Calculated properties

We ran r2SCAN with independent particles and HSE06's gap, at 589 nm on ScSBr [P42/mmc] and found that its birefringence at 589 nm (if below the direct band gap) is 0.187 and its sub-direct-gap refractive index n(589 nm) is 2.44.